When La on Hf's site in monoclinic HfO2 (P21/c) (net spin 3 μB at charge +2 and 2 μB at charge +1) is calculated with hybrid DFT (HSE06) (remark: the same atoms are lower as another defect; from an extrapolated curve; such values missed their lab check), the relaxation energy (charge +2, from the geometry of charge +1) is 1.03 eV and the Huang Rhys factor (charge +2, from the geometry of charge +1) is 33.